Calculated properties

PBEsol gives indium in fcc copper at the (111)/(-1-15)[1-10] asymmetric tilt boundary (Σ = 9) (A = 1.00 nm² per solute) (remark: only its sign in r2SCAN was checked against measurements) a Rice-Wang change in the work of separation per solute atom (negative if embrittling) (solute at its most stable site on either fracture surface) of -0.62 eV. r2SCAN+rVV10 gives the etch step PF3(g) → F (on 2 Mg) + PF2 (on 2 Mg and 1 O), with the surface's Mg-O parted (PF3 breaking its P-F bond) on bare MgO(100) (1.41 nm² cell) (remark: the saddle covers only a later part of the step; the saddle may be that of another motion; so low a frequency is only rough) a lower bound on the transition state's imaginary frequency of 89 cm-1.